DFT results

Task: estimate the r²SCAN result for Sc8AlGaN10 [R-3m, no. 166].
Answer: mean electron mass 0.32 m_e

Q: What does PBE+D3(BJ) give for a sheet of MoSSe [P63mc] (1 layer) (remark: doubtful)?
A: The mean electron mass is 0.55 m_e.

Task: estimate the PBEsol+D3(BJ) result for In2Al2BAs5 [Cm].
Answer: mean electron mass 0.09 m_e

Q: What does GGA-PBEsol give for In2Ga6P6SbAs [P1]?
A: The mean electron mass is 0.07 m_e.